PET-OMat-S (machine-learned potential) run on ordered Si0.125Ge0.875 (P-43m, No. 215), phosphorus substitutional on germanium (P_Ge) (next to 4 Ge), 1-in-56 replacement finished: substitution energy = 0.2 eV
SevenNet-l3i5 (machine-learned potential) run on ordered Ge0.125Si0.875 (R3, No. 146), aluminum substitutional on silicon (Al_Si) (site 1 of 3), in-plane biaxial strain of -1.5%, (0001) orientation (pseudocubic {111}), 1-in-28 substitution finished: substitution energy = 0.2 eV
MACE-MPA-0+D3(BJ) (machine-learned potential) run on ordered W0.5Mo0.5Se2 (P-3m1, No. 164), phosphorus substitutional on selenium (P_Se) (site 2 of 4), 1-in-24 replacement finished: substitution energy = 1.1 eV
MACE-MPA-0 (machine-learned potential) run on ordered Sc0.25In0.25Ga0.5N (Pm, No. 6), sulfur substitutional on nitrogen (S_N) (site 4 of 4), 1-in-16 replacement finished: substitution energy = 0.2 eV
PBE run on In2GaPAs2 (P3m1, No. 156), lead substitutional on indium (Pb_In) (next to 3 As and 1 P), 1-in-8 replacement finished: substitution energy = 1.1 eV
SevenNet-0 (machine-learned potential) run on Ga2InP3 (P3m1), Ge substituting for Ga (site 1 of 2), 1 in 8 finished: substitution energy = 0.8 eV
PBEsol run on ordered In0.5Al0.5Sb (R3m, No. 160), mercury substitutional on indium (Hg_In), 1-in-7 replacement (remark: doubtful) finished: substitution energy = 0.6 eV
MACE-MPA-0+D3(BJ) (machine-learned potential) run on CdZnO2 (P3m1), Al substituting for Zn (site 2 of 2), 1 in 8 finished: substitution energy = -3.3 eV